DFT results

We ran r2SCAN meta-GGA on ScBiSe3 [P21/m] and found that its formation energy from the elements is -1.18 eV/atom.
When orthorhombic CdHgSTe [Pmm2] is calculated with MS0, the formation energy from the elements is -0.34 eV/atom.
We ran BEEF-vdW on tetragonal Y2RuZn2 [I4/mmm] and found that its formation energy from the elements is -0.34 eV/atom.
When monoclinic Ge3S5Se [Cm] is calculated with rev-vdW-DF2 (remark: doubtful: it includes the strain energy of another functional's geometry), the formation energy from the elements is -0.28 eV/atom.
We ran DFT (PBEsol) on tetragonal HfCu4Al3 [P4/mmm] and found that its formation energy from the elements is -0.25 eV/atom.
When hexagonal Zr4C2SbP [P-6m2] is calculated with HSE06 hybrid DFT, the formation energy from the elements is -1.11 eV/atom.
We ran optB86b-vdW on AlB3Sb3As [Cm] (remark: doubtful: it includes the strain energy of another functional's geometry) and found that its formation energy from the elements is 0.30 eV/atom.
When tetragonal NiAl4Ga [P4/mmm] is calculated with LAK, the formation energy from the elements is -0.21 eV/atom.